First-principles data

Formula & Case & Functional & Remark & E$_m$ for migration 10 Å away from the lowest-energy site [eV] \\
\hline
extra Co atom in amorphous SiOₓ with x = 1.75 & charge +1, mean over cells & r2SCAN+rVV10 on r2SCAN geometries & not checked against measurements; the glass is a bond-switching model & 0.82 \\
an extra Au atom in amorphous SiO2 & charge +1, mean over cells & HSE06 on r2SCAN geometries & the same calculation in r2SCAN missed its lab check; a learned potential made the glass & 0.82 \\
an extra K atom in amorphous HfAl2O5 & charge +1, mean over cells & r2SCAN+rVV10 on r2SCAN geometries & not checked against measurements; a learned potential made the glass; the glass settles at the lowest site, which raises the barrier; a lower path may be missing & 3.57 \\
an extra Rh atom in borophosphosilicate glass with three B and two P to 14 Si & charge +1, mean over cells & HSE06 on r2SCAN geometries & not checked against measurements; the glass is a bond-switching model & 1.49 \\
an extra Ni atom in amorphous ZrSiO4 & charge 0, mean over cells & PBEsol on r2SCAN geometries & not checked against measurements; a learned potential made the glass & 1.79 \\
interstitial Be in porous organosilicate glass (SiCOH) (methyl:Si ratio 2:3) & charge 0, mean over cells & r2SCAN & not checked against measurements; the glass is a bond-switching model; a saddle is unconfirmed; a lower path may be missing & 2.88 \\
extra Tl atom in fluorosilicate glass (SiOF) with 7% F & charge +1, mean over cells & r2SCAN & not checked against measurements; the glass is a bond-switching model & 1.14 \\
added Ir atom in a-AlN & charge 0, mean over cells & PBEsol on r2SCAN geometries & not checked against measurements; a learned potential made the glass; a lower path may be missing & 3.59 \\
an extra Ga atom in hydrogenated amorphous silicon carbonitride (SiCN:H) with 21% H & charge 0, mean over cells & PBEsol on r2SCAN geometries & not checked against measurements; the glass is a bond-switching model; the guest binds to a flaw of the glass in some cells; charge or spin leaves the guest in some cells & 2.45 \\
an extra W atom in amorphous Si3N4 & charge +1, mean over cells & r2SCAN+rVV10 on r2SCAN geometries & not checked against measurements; a learned potential made the glass; charge or spin leaves the guest in some cells; an electronic state is unsure; a saddle is unconfirmed; the guest binds to a flaw of the glass in some cells; the glass settles at the lowest site, which raises the barrier & 5.04 \\
extra Ag atom in hydrogenated amorphous silicon carbide (SiC:H) with 42% H & charge +1, mean over cells & r2SCAN & not checked against measurements; the glass is a bond-switching model & 0.80 \\
single Rh interstitial in amorphous SiO$_2$ containing one OH group for every six Si atoms & charge +1, mean over cells & r2SCAN+rVV10 on r2SCAN geometries & not checked against measurements; the glass is a bond-switching model & 0.89 \\
an extra Ni atom in amorphous SnO2 & charge +3, mean over cells & r2SCAN & not checked against measurements; a learned potential made the glass; a saddle is unconfirmed; a lower path may be missing & 3.18 \\
extra Ge atom in organosilicate glass (SiCOH) with one methyl group to three Si & charge 0, mean over cells & r2SCAN & not checked against measurements; the glass is a bond-switching model & 2.74 \\